Simulation summary

[r²SCAN] alpha-aluminium oxide, vanadium replacing aluminum, neutral defect with 2 unpaired electrons: V displacement from the ideal lattice site = 0.02 Å